N₄Te₃ in Fm3̄m by r2SCAN+rVV10 → energy of formation 1.04 eV/atom
barium vanadium oxide (BaVO₃) in P6₃/mmc by r2SCAN → net moment 0.20 μB/atom
LiGdCuI5 in Cc by r2SCAN → energy of formation -1.18 eV/atom
lithium strontium nickel fluoride (LiSrNiF₆) in Cc by r2SCAN+U → energy of formation -2.97 eV/atom
BaLa2ThO6 in P-3m1 by r2SCAN → density 7.30 g/cm³, energy above competing phases 14 meV/atom, cohesive energy 6.94 eV/atom
yttrium thorium oxide (Y₂Th₄O₁₁) in Cm by r2SCAN → net moment 0.00 μB/atom
lithium manganese oxide (Li₂Mn₂O₃) in I4̄m2 by r2SCAN → net moment 0.00 μB/atom
L10 NiPd by PBE → energy of formation 0.03 eV/atom
CaCoO2 in Fd-3m, double counting: following, kelvin: 600 by PBEsol+DMFT at 600 K, paramagnetic → paramagnet's gap by DMFT 4.4 eV, paramagnet's largest lasting local moment along one axis by DMFT 2.9 μB, largest instantaneous local moment along one axis by DMFT 2.91 μB
cobalt iron oxide (Co₃Fe₃O₈) in R3̄m by r2SCAN → largest atomic moment 3.86 μB, magnetisation 0.73 T, size of the spin polarisation at Fermi level 6 %, lead of parallel spins over the best other order -142 meV per magnetic atom
Cu2FeSiS4 in P-4m2 by r2SCAN → net moment 0.00 μB/atom
KCd4P3 in Amm2 by r2SCAN → net moment 0.00 μB/atom